Simulation summary

| compound | space group | theory | result |
|---|---|---|---|
| Cs$_3$Ca$_2$HgF$_9$ | P$\bar{3}$m1 | r²SCAN | main component V$_{zz}$ of the EFG tensor at Hg -0.63 ×10²¹ V/m²; (V$_{xx}$ − V$_{yy}$)/V$_{zz}$ at the Hg site 0.00; Hg quadrupolar coupling magnitude 5.93 MHz; highest Hg NQR frequency 2.97 MHz |
| AuZnAl | Fddd | r²SCAN | main component V$_{zz}$ of the EFG tensor at Au 9.12 ×10²¹ V/m²; (V$_{xx}$ − V$_{yy}$)/V$_{zz}$ at the Au site 0.60; Au quadrupolar coupling magnitude 121 MHz; highest Au NQR frequency 63.9 MHz |
| Ni6IrZn | P4/mmm | r²SCAN | main component V$_{zz}$ of the EFG tensor at Ir -0.93 ×10²¹ V/m²; (V$_{xx}$ − V$_{yy}$)/V$_{zz}$ at the Ir site 0.00; Ir quadrupolar coupling magnitude 18.4 MHz; highest Ir NQR frequency 9.19 MHz |
| AuAlS$_2$ | Pccm | r2SCAN+rVV10 | main component V$_{zz}$ of the EFG tensor at Au -44.2 ×10²¹ V/m²; (V$_{xx}$ − V$_{yy}$)/V$_{zz}$ at the Au site 0.36; Au quadrupolar coupling magnitude 585 MHz; highest Au NQR frequency 299 MHz |